Relaxed structures from a DFT study of O on As's site at the As core of the perfect 60° dislocation in GaAs (F-43m)

They can include metastable forms and reference structures, such as a clean host or a free molecule. Learned potentials proposed many of the starting structures, and made any amorphous part.

The host after the guest has left (288 As and 288 Ga atoms), relaxed in r2SCAN:
576
Lattice="18.9511 -19.7375 -0.8986 22.6495 19.7375 0.508 0 0 16.0337" pbc="T T T"
As 24.827 -0.431 -0.212
As 23.017 -3.706 0.029
Ga 18.335 -2.877 0.019
Ga 25.322 -2.868 0.029
As 16.096 -3.746 0.108
As 20.646 -16.862 0.198
Ga 23.027 -16.028 0.194
As 23.191 -13.559 0.232
As 25.608 -10.275 0.237
Ga 20.929 -9.451 0.224
As 20.875 -6.99 0.17
As 27.958 -6.92 0.218
Ga 16.265 -6.189 0.229
Ga 23.181 -6.169 0.151
As 30.338 -3.434 0.198
Ga 16.129 -16.042 0.257
As 16.282 -13.589 0.313
Ga 25.555 -12.767 0.254
Ga 18.583 -12.74 0.26
As 18.625 -10.283 0.264
Ga 27.953 -9.44 0.283
Ga 30.299 -5.99 0.281
Ga 14.071 -9.485 0.375
As 14.012 -7.063 0.376
Ga 11.628 -3.023 0.397
As 11.104 -0.653 0.382
As 11.784 -10.286 0.503
Ga 32.876 -2.737 0.496
Ga 9.469 -6.366 0.608
As 7.158 -7.051 0.711
As 9.455 -3.986 0.73
As 40.42 -0.44 0.651
As 33.505 -0.317 0.735
Ga 35.916 0.445 0.688
As 36.464 2.868 0.831
Ga 5.149 -2.863 0.853
As 5.626 -0.439 1.015
Ga 8.022 0.296 0.999
Ga 1.189 0.441 1.027
Ga 32.141 3.971 1.004
Ga 34.446 7.046 0.954
As 8.798 2.713 1.12
As 29.905 3.111 1.141
As 32.133 6.359 1.054
Ga 27.562 7.076 1.237
Ga 29.813 10.28 1.155
Ga 11.337 3.419 1.302
As 11.312 5.985 1.273
Ga 13.645 6.918 1.344
As 13.654 9.442 1.286
As 27.521 9.495 1.251
Ga 22.97 10.28 1.348
Ga 25.323 13.586 1.329
Ga 25.446 3.745 1.416
As 18.403 6.151 1.419
As 25.314 6.189 1.354
Ga 20.709 6.982 1.409
As 20.666 9.443 1.378
Ga 15.998 10.271 1.355
As 23.021 12.735 1.373
As 16.06 12.759 1.357
Ga 18.42 13.556 1.395
As 25.486 16.036 1.401
As 16.248 2.833 1.493
As 23.212 2.862 1.514
Ga 18.551 3.685 1.511
As 18.615 16.02 1.453
Ga 20.989 16.862 1.455
As 14.41 -0.529 1.673
Ga 16.653 0.382 1.717
Ga 23.624 0.424 1.749
As 21.369 -0.438 1.775
As 28.276 -0.356 1.783
As 19.52 -3.713 2.043
Ga 21.796 -2.879 2.004
As 26.605 -3.655 2.076
Ga 14.925 -2.921 2.097
Ga 28.95 -2.769 2.13
Ga 30.271 0.906 2.068
Ga 19.54 -16.024 2.213
Ga 22.042 -12.734 2.237
As 22.094 -10.268 2.23
Ga 24.423 -9.452 2.23
As 17.422 -7.008 2.231
As 24.389 -6.975 2.171
Ga 19.7 -6.169 2.166
Ga 26.716 -6.135 2.197
As 17.204 -16.886 2.25
As 19.712 -13.565 2.257
Ga 15.189 -12.744 2.331
As 29.118 -10.321 2.306
Ga 17.486 -9.457 2.274
As 31.475 -6.886 2.316
As 15.21 -10.314 2.353
Ga 12.864 -6.276 2.394
As 12.744 -3.864 2.375
Ga 10.637 -9.517 2.531
Ga 33.852 -6.121 2.457
As 34.013 -3.636 2.506
As 10.604 -7.119 2.589
Ga 36.45 -2.862 2.566
Ga 6.068 -6.204 2.737
As 36.971 -0.432 2.681
Ga 39.354 0.419 2.669
As 6.153 -3.777 2.828
Ga 8.441 -3.031 2.756
Ga 32.574 0.731 2.782
Ga 35.466 3.789 2.855
As 35.543 6.21 2.934
As 9.058 -0.689 2.953
As 2.251 -0.417 3.027
Ga 4.623 0.436 3.045
As 33.175 3.086 2.976
As 5.202 2.859 3.094
Ga 7.657 3.609 3.122
Ga 30.997 7.116 3.082
As 30.964 9.516 3.137
Ga 28.762 3.905 3.163
As 7.759 6.106 3.163
As 28.719 6.312 3.223
Ga 10.137 6.884 3.248
As 24.111 9.456 3.344
Ga 12.485 10.319 3.268
Ga 26.391 10.306 3.271
As 26.421 12.741 3.315
As 12.665 2.667 3.361
As 26.599 2.915 3.426
As 14.876 6.119 3.37
As 21.883 6.161 3.418
Ga 17.203 6.966 3.409
Ga 24.161 7.008 3.362
As 17.177 9.444 3.368
Ga 19.506 10.264 3.382
As 19.567 12.729 3.396
Ga 21.895 13.563 3.388
As 22.087 16.02 3.45
Ga 24.42 16.887 3.422
As 19.768 2.86 3.538
Ga 14.977 3.629 3.454
Ga 22.041 3.706 3.503
Ga 13.193 0.199 3.665
Ga 20.165 0.413 3.738
Ga 27.046 0.5 3.734
As 17.906 -0.441 3.757
As 24.827 -0.431 3.795
As 23.017 -3.706 4.036
Ga 18.336 -2.876 4.026
Ga 25.322 -2.868 4.036
As 16.096 -3.741 4.115
As 20.647 -16.861 4.21
Ga 23.028 -16.027 4.202
As 23.191 -13.559 4.24
As 25.607 -10.274 4.244
Ga 20.929 -9.451 4.232
As 20.874 -6.99 4.178
As 27.958 -6.919 4.225
Ga 16.267 -6.187 4.235
Ga 23.181 -6.17 4.159
As 30.336 -3.433 4.205
Ga 16.127 -16.039 4.269
As 16.28 -13.586 4.327
Ga 25.554 -12.766 4.258
Ga 18.582 -12.74 4.268
As 18.625 -10.284 4.273
Ga 27.952 -9.439 4.288
Ga 30.299 -5.99 4.288
Ga 14.081 -9.516 4.369
As 14.031 -7.103 4.354
Ga 11.656 -3.093 4.425
As 11.786 -10.293 4.508
Ga 32.876 -2.737 4.504
As 11.12 -0.723 4.517
Ga 9.46 -6.356 4.62
As 7.153 -7.053 4.718
As 9.44 -3.97 4.722
As 40.426 -0.438 4.665
As 33.503 -0.316 4.743
Ga 35.914 0.446 4.696
As 36.464 2.868 4.84
Ga 5.154 -2.858 4.85
As 5.695 -0.446 5.035
Ga 8.134 0.287 4.971
Ga 1.199 0.44 5.046
Ga 32.14 3.968 5.012
Ga 34.445 7.04 4.96
As 8.819 2.72 5.135
As 29.903 3.11 5.149
As 32.132 6.356 5.062
Ga 27.562 7.075 5.245
Ga 29.811 10.278 5.162
Ga 11.338 3.448 5.289
As 11.317 6.001 5.281
Ga 13.652 6.926 5.348
As 13.656 9.447 5.294
As 27.519 9.494 5.259
Ga 25.326 13.588 5.336
Ga 25.447 3.744 5.424
As 18.409 6.16 5.426
As 25.314 6.188 5.362
Ga 20.714 6.988 5.417
As 20.669 9.448 5.386
Ga 16.001 10.274 5.363
Ga 22.973 10.283 5.356
As 23.023 12.738 5.382
As 16.062 12.762 5.366
Ga 18.422 13.558 5.404
As 25.491 16.038 5.41
As 16.264 2.837 5.496
As 23.213 2.862 5.522
Ga 18.56 3.696 5.517
As 18.618 16.022 5.463
Ga 20.994 16.864 5.467
Ga 16.736 0.392 5.743
As 14.505 -0.494 5.752
As 21.37 -0.437 5.784
As 28.275 -0.356 5.791
Ga 23.625 0.423 5.756
Ga 21.797 -2.879 6.012
As 19.522 -3.714 6.05
As 26.605 -3.655 6.084
Ga 14.938 -2.92 6.113
Ga 28.949 -2.769 6.138
Ga 30.27 0.905 6.076
Ga 19.54 -16.022 6.221
Ga 22.041 -12.733 6.245
As 22.094 -10.267 6.238
Ga 24.423 -9.451 6.237
As 17.421 -7.01 6.239
As 24.389 -6.975 6.178
Ga 19.699 -6.169 6.175
Ga 26.716 -6.135 6.205
As 17.204 -16.885 6.26
As 19.711 -13.563 6.265
Ga 15.186 -12.735 6.346
As 29.118 -10.313 6.314
Ga 17.484 -9.458 6.282
As 31.475 -6.884 6.324
As 15.203 -10.302 6.374
Ga 12.909 -6.368 6.385
As 12.807 -3.982 6.36
Ga 10.635 -9.525 6.534
Ga 33.852 -6.119 6.465
As 34.012 -3.635 6.514
As 10.616 -7.129 6.584
Ga 36.449 -2.861 6.574
Ga 6.065 -6.216 6.746
As 36.969 -0.431 6.69
Ga 39.352 0.42 6.677
As 6.128 -3.785 6.837
Ga 8.422 -3.102 6.77
Ga 32.572 0.732 6.791
Ga 35.465 3.79 6.864
As 35.542 6.211 6.943
As 2.281 -0.416 7.042
As 33.174 3.087 6.985
As 8.915 -0.701 7.081
Ga 4.668 0.434 7.053
As 5.21 2.864 7.103
Ga 7.656 3.619 7.123
Ga 30.996 7.112 7.09
As 30.962 9.512 7.143
As 11.31 -1.001 7.228
Ga 28.761 3.904 7.172
As 7.76 6.113 7.17
As 28.718 6.31 7.231
Ga 10.135 6.896 7.254
Ga 12.487 10.323 7.276
Ga 26.392 10.304 7.279
As 26.417 12.739 7.325
As 12.675 2.778 7.387
As 26.599 2.914 7.435
As 14.888 6.14 7.378
As 21.885 6.164 7.426
Ga 17.216 6.979 7.418
Ga 24.163 7.009 7.37
As 17.183 9.453 7.377
As 24.111 9.457 7.353
Ga 19.512 10.27 7.391
As 19.572 12.734 7.406
Ga 21.901 13.567 7.397
Ga 24.433 16.891 7.435
As 19.774 2.862 7.546
Ga 15.023 3.661 7.463
Ga 22.046 3.709 7.511
As 22.097 16.024 7.461
Ga 13.236 0.388 7.677
Ga 27.046 0.499 7.743
As 17.943 -0.442 7.785
As 24.827 -0.431 7.805
Ga 20.191 0.419 7.761
As 23.018 -3.706 8.045
Ga 18.352 -2.879 8.043
Ga 25.323 -2.868 8.045
As 16.113 -3.752 8.121
As 20.649 -16.859 8.216
Ga 23.03 -16.024 8.211
As 23.191 -13.557 8.248
Ga 20.929 -9.45 8.24
As 20.875 -6.99 8.187
As 27.957 -6.917 8.234
Ga 16.272 -6.196 8.247
Ga 23.182 -6.17 8.167
As 30.336 -3.433 8.213
Ga 16.126 -16.037 8.276
As 16.279 -13.584 8.336
Ga 25.554 -12.763 8.268
Ga 18.581 -12.739 8.277
As 18.624 -10.283 8.281
As 25.607 -10.272 8.252
Ga 27.952 -9.436 8.298
Ga 30.299 -5.989 8.297
Ga 11.652 -3.131 8.347
Ga 14.078 -9.501 8.403
As 14.025 -7.084 8.407
As 11.786 -10.289 8.516
Ga 32.874 -2.736 8.512
Ga 9.474 -6.376 8.616
As 7.16 -7.053 8.724
As 9.451 -3.988 8.728
As 40.428 -0.436 8.67
Ga 35.91 0.447 8.703
As 33.5 -0.316 8.751
As 36.463 2.869 8.848
Ga 5.177 -2.852 8.876
Ga 1.202 0.442 9.047
Ga 32.14 3.97 9.021
Ga 34.446 7.043 8.969
As 5.749 -0.43 9.062
Ga 8.178 0.391 9.103
As 32.133 6.358 9.071
As 8.836 2.787 9.156
As 29.904 3.111 9.159
Ga 29.814 10.278 9.17
Ga 11.368 3.506 9.345
As 11.316 6.036 9.294
Ga 27.564 7.076 9.254
As 13.659 9.455 9.303
As 27.522 9.495 9.268
Ga 25.333 13.593 9.348
Ga 25.448 3.746 9.434
As 18.412 6.161 9.436
As 25.315 6.19 9.371
Ga 13.661 6.937 9.361
Ga 20.717 6.989 9.426
As 20.672 9.45 9.395
Ga 16.004 10.278 9.373
Ga 22.976 10.285 9.366
As 23.029 12.742 9.392
As 16.063 12.765 9.375
Ga 18.424 13.56 9.413
As 25.506 16.046 9.424
As 16.27 2.848 9.511
As 23.215 2.863 9.532
Ga 18.572 3.697 9.527
As 18.619 16.024 9.471
Ga 20.994 16.865 9.474
As 14.475 -0.516 9.676
Ga 16.711 0.404 9.728
As 21.384 -0.438 9.801
As 28.274 -0.355 9.801
Ga 23.634 0.425 9.772
Ga 21.805 -2.88 10.024
As 19.53 -3.718 10.065
As 26.606 -3.654 10.094
Ga 14.938 -2.937 10.099
Ga 28.95 -2.768 10.148
Ga 30.27 0.907 10.087
Ga 19.539 -16.02 10.227
As 22.094 -10.265 10.247
Ga 24.423 -9.449 10.246
As 24.389 -6.974 10.187
Ga 19.704 -6.172 10.187
Ga 26.716 -6.134 10.214
As 17.203 -16.884 10.266
As 19.711 -13.561 10.273
Ga 22.041 -12.73 10.253
As 29.117 -10.306 10.326
Ga 17.487 -9.459 10.293
As 17.425 -7.012 10.251
As 31.475 -6.882 10.333
Ga 15.187 -12.738 10.358
As 15.207 -10.307 10.391
Ga 12.87 -6.26 10.41
As 12.745 -3.839 10.388
Ga 10.642 -9.519 10.543
Ga 33.852 -6.119 10.474
As 34.011 -3.634 10.522
As 10.614 -7.119 10.597
Ga 36.447 -2.861 10.581
As 36.965 -0.43 10.695
Ga 39.346 0.421 10.679
Ga 6.078 -6.207 10.755
Ga 8.471 -3.097 10.785
Ga 32.572 0.732 10.8
As 6.165 -3.773 10.853
Ga 35.465 3.79 10.873
As 2.278 -0.413 11.042
As 33.174 3.087 10.994
As 35.542 6.212 10.953
As 9.099 -0.735 11.061
Ga 4.663 0.437 11.063
As 5.209 2.869 11.113
Ga 30.999 7.118 11.099
Ga 7.653 3.638 11.159
Ga 28.763 3.906 11.181
As 7.759 6.126 11.184
As 28.72 6.313 11.241
As 30.967 9.519 11.153
Ga 10.135 6.907 11.277
Ga 12.488 10.325 11.287
Ga 26.396 10.308 11.288
As 26.428 12.744 11.334
As 12.682 2.724 11.375
As 26.6 2.916 11.444
As 14.885 6.133 11.39
As 21.886 6.164 11.435
Ga 17.213 6.974 11.427
Ga 24.164 7.011 11.379
As 17.181 9.45 11.386
As 24.114 9.459 11.362
Ga 19.51 10.268 11.4
As 19.571 12.733 11.414
Ga 21.9 13.566 11.405
Ga 24.431 16.892 11.442
Ga 15.004 3.65 11.472
Ga 22.046 3.708 11.521
As 22.095 16.024 11.467
Ga 13.188 0.263 11.556
As 19.773 2.862 11.557
As 17.913 -0.442 11.778
As 24.831 -0.43 11.818
Ga 20.172 0.415 11.76
Ga 27.049 0.501 11.755
Ga 18.34 -2.879 12.043
As 16.1 -3.747 12.127
As 23.021 -3.707 12.057
Ga 25.326 -2.868 12.056
As 20.645 -16.858 12.221
Ga 23.025 -16.02 12.219
As 20.877 -6.991 12.199
As 27.958 -6.916 12.244
Ga 23.183 -6.17 12.178
As 30.336 -3.432 12.222
Ga 16.127 -16.04 12.286
As 16.281 -13.587 12.347
As 23.19 -13.553 12.256
Ga 25.552 -12.756 12.281
Ga 18.583 -12.74 12.286
As 18.626 -10.283 12.292
As 25.606 -10.267 12.262
Ga 20.93 -9.452 12.251
Ga 27.952 -9.434 12.311
Ga 16.268 -6.191 12.252
Ga 30.299 -5.989 12.307
Ga 14.07 -9.48 12.401
As 14.012 -7.056 12.399
Ga 11.649 -3.027 12.428
As 11.155 -0.651 12.411
As 11.786 -10.286 12.526
Ga 32.875 -2.736 12.521
Ga 9.475 -6.37 12.631
As 7.162 -7.049 12.737
As 40.417 -0.438 12.67
Ga 35.913 0.447 12.713
As 9.472 -3.987 12.751
As 33.502 -0.316 12.761
Ga 5.169 -2.856 12.882
As 36.463 2.869 12.857
Ga 8.152 0.328 13.04
Ga 1.185 0.444 13.043
Ga 32.141 3.971 13.03
Ga 34.447 7.045 12.978
As 5.717 -0.44 13.067
As 32.134 6.36 13.079
As 8.827 2.746 13.157
As 29.905 3.112 13.168
Ga 29.816 10.281 13.18
Ga 11.357 3.46 13.329
As 11.316 6.01 13.298
Ga 27.564 7.077 13.263
As 13.657 9.449 13.312
As 27.524 9.497 13.276
Ga 25.448 3.745 13.443
As 18.408 6.157 13.445
As 25.315 6.19 13.38
Ga 13.652 6.928 13.37
Ga 20.714 6.986 13.435
As 20.669 9.447 13.404
Ga 16.001 10.274 13.381
Ga 22.974 10.283 13.374
As 23.027 12.739 13.399
As 16.061 12.762 13.383
Ga 18.421 13.558 13.42
Ga 25.331 13.59 13.355
As 25.501 16.041 13.429
As 16.259 2.841 13.518
As 23.213 2.862 13.541
Ga 18.561 3.692 13.536
As 18.615 16.022 13.477
Ga 20.989 16.863 13.479
As 14.462 -0.527 13.659
Ga 16.693 0.395 13.737
As 21.366 -0.438 13.806
As 28.278 -0.355 13.811
Ga 23.622 0.424 13.777
Ga 21.796 -2.879 14.03
As 19.52 -3.714 14.069
As 26.607 -3.654 14.104
Ga 14.934 -2.927 14.118
Ga 30.272 0.908 14.098
Ga 19.54 -16.023 14.236
As 24.391 -6.974 14.198
Ga 19.699 -6.169 14.193
Ga 26.717 -6.134 14.225
Ga 28.952 -2.768 14.158
As 17.205 -16.889 14.274
As 19.713 -13.563 14.282
Ga 22.042 -12.733 14.264
As 22.095 -10.267 14.257
As 29.118 -10.318 14.333
Ga 17.484 -9.456 14.3
Ga 24.424 -9.45 14.258
As 17.419 -7.008 14.258
As 31.474 -6.885 14.341
Ga 15.185 -12.73 14.362
As 15.201 -10.296 14.389
Ga 12.871 -6.269 14.423
As 12.751 -3.856 14.412
Ga 33.851 -6.121 14.483
As 34.011 -3.636 14.531
Ga 10.64 -9.519 14.554
As 10.612 -7.121 14.61
Ga 36.447 -2.862 14.589
As 36.968 -0.432 14.704
Ga 39.351 0.418 14.689
Ga 6.072 -6.207 14.766
Ga 8.457 -3.093 14.796
Ga 32.575 0.733 14.809
As 6.154 -3.777 14.86
Ga 35.467 3.792 14.881
As 2.242 -0.416 15.038
Ga 4.61 0.443 15.046
As 33.176 3.088 15.002
As 35.542 6.214 14.961
As 9.033 -0.725 15.073
As 5.201 2.865 15.115
Ga 30.998 7.117 15.107
Ga 7.652 3.622 15.158
Ga 28.763 3.906 15.189
As 7.758 6.115 15.186
As 28.72 6.313 15.249
As 30.966 9.518 15.162
Ga 10.137 6.888 15.282
Ga 12.485 10.32 15.296
Ga 26.393 10.307 15.297
As 26.423 12.742 15.342
As 12.668 2.705 15.374
As 14.878 6.124 15.397
As 21.883 6.161 15.444
Ga 17.205 6.968 15.435
Ga 24.161 7.009 15.388
As 17.177 9.445 15.394
As 24.112 9.457 15.37
Ga 19.506 10.264 15.408
As 19.567 12.729 15.421
Ga 21.896 13.563 15.412
Ga 24.42 16.887 15.445
Ga 13.147 0.239 15.544
As 26.6 2.916 15.452
Ga 14.988 3.638 15.479
Ga 22.04 3.705 15.529
As 22.087 16.02 15.472
As 19.767 2.86 15.566
As 17.895 -0.442 15.792
Ga 20.157 0.413 15.77
Ga 27.046 0.501 15.761
